Calculations on SiO2 in P1 with PBE+D3(BJ) yield an energy per atom referenced to the C2 structure of 0.00 meV per atom.